DFT results

RPBE run on WC (space group P-6m2), WC-type structure, in shear on (0001) along [2-1-10], other stresses relaxed finished: true shear stress τ at γ = 1.4% = 4.08 GPa, true shear stress τ at γ = 3.5% = 10.1 GPa, true shear stress τ at γ = 7% = 19.7 GPa, true shear stress τ at γ = 10.5% = 28.1 GPa, true shear stress τ at γ = 14% = 34.7 GPa
GGA-PBEsol run on W (space group Pm-3n), A15 structure, in shear on (001) along [010], other stresses relaxed finished: true shear stress τ at γ = 1.4% = 1.44 GPa, true shear stress τ at γ = 3.5% = 3.64 GPa, true shear stress τ at γ = 7% = 7.34 GPa, true shear stress τ at γ = 10.5% = 11.0 GPa, true shear stress τ at γ = 14% = 14.6 GPa, true shear stress τ at γ = 17.5% = 17.8 GPa
r²SCAN run on InP (space group F-43m), ordered alloy formed by replacing 1 out of every 8 P atoms with N, neutral In8P7N cell of symmetry F-43m, in shear on (111) along [11-2], other stresses relaxed finished: true shear stress τ at γ = 1.4% = 0.37 GPa, true shear stress τ at γ = 3.5% = 0.88 GPa, true shear stress τ at γ = 7% = 1.65 GPa, true shear stress τ at γ = 10.5% = 2.30 GPa, true shear stress τ at γ = 14% = 2.84 GPa, true shear stress τ at γ = 17.5% = 3.27 GPa
GGA-PBEsol run on Ge (space group Fd-3m), ordered alloy formed by replacing 1 out of every 16 Ge atoms with Al, neutral Ge15Al cell of symmetry F-43m, in shear on (111) along [11-2], other stresses relaxed finished: true shear stress τ at γ = 21% = 4.54 GPa, true shear stress τ at γ = 24.5% = 4.61 GPa, true shear stress τ at γ = 28% = 4.57 GPa, true shear stress τ at γ = 31.5% = 4.35 GPa
GGA-PBEsol run on GeTe (space group R3m), polar rhombohedral structure, in shear on (0001) along [-12-10], other stresses relaxed finished: true shear stress τ at γ = 0.7% = 0.20 GPa, true shear stress τ at γ = 1.4% = 0.35 GPa, true shear stress τ at γ = 1.92% = 0.39 GPa
RPBE run on Mo5Si3 (space group I4/mcm), W5Si3-type structure, in shear on (110) along [001], other stresses relaxed finished: true shear stress τ at γ = 21% = 15.2 GPa, true shear stress τ at γ = 24.5% = 15.4 GPa, true shear stress τ at γ = 26.2% = 15.6 GPa, true shear stress τ at γ = 28% = 15.4 GPa, true shear stress τ at γ = 28.9% = 15.2 GPa
GGA-PBEsol run on NbN (space group Fm-3m), in shear on (110) along [001], other stresses relaxed (remark: in r2SCAN the structure is unstable, or nearly so, even before it's strained; the structure may change to another form before the highest stress) finished: true shear stress τ at γ = 48.6% = 61.3 GPa, true shear stress τ at γ = 49% = 61.5 GPa, true shear stress τ at γ = 50.7% = 60.4 GPa, true shear stress τ at γ = 52.5% = 57.4 GPa
RPBE run on AlP (space group F-43m), in shear on (111) along [1-10], other stresses relaxed finished: true shear stress τ at γ = 21% = 6.54 GPa, true shear stress τ at γ = 24.5% = 7.15 GPa, true shear stress τ at γ = 28% = 7.59 GPa, true shear stress τ at γ = 31.5% = 7.73 GPa, true shear stress τ at γ = 35% = 7.61 GPa, true shear stress τ at γ = 38.5% = 7.09 GPa